formula, space group, system, theory, calculated bandgap energy [eV]
AgScGe (10-10) surface, P-62m, d_slab = 15.7 Å, DFT (PBEsol), 0.0